Calculated properties

formula & symmetry & method & energy of formation [eV per atom] \\
\hline
Nb5N6 & P6_3/mcm, #193 & LDA & -1.55 \\